{"compound": "ZrCuIn", "space_group": "P63/mmc", "method": "r2SCAN", "phonon-limited basal-plane resistivity at 300 K [μΩ-cm]": 30.64, "c-axis ρe-ph at 300 K [μΩ-cm]": 46.21, "electron-phonon coupling parameter": 0.282, "electron MFP at 300 K [nm]": 8.266}
{"compound": "PtAuSn4", "space_group": "P4/mmm", "method": "r2SCAN", "phonon-limited basal-plane resistivity at 300 K [μΩ-cm]": 24.15, "c-axis ρe-ph at 300 K [μΩ-cm]": 18.41, "electron-phonon coupling parameter": 0.643, "electron MFP at 300 K [nm]": 6.829}